LaPdAs (#194) | r2SCAN | As 4s PDOS per atom integrated over occupied states: 1.5 | occupied As 4s band centre relative to EF: -11.55 eV | As 4p PDOS per atom integrated over occupied states: 3.8 | occupied As 4p band centre relative to EF: -3.43 eV
ScIr2B2 (I4/mmm) | r2SCAN | Sc 3d PDOS per atom integrated over occupied states: 1.7 | occupied Sc 3d band centre relative to EF: -2.98 eV | Ir 5d PDOS per atom integrated over occupied states: 7.9 | occupied Ir 5d band centre relative to EF: -3.79 eV | B 2p PDOS per atom integrated over occupied states: 2.6 | occupied B 2p band centre relative to EF: -4.47 eV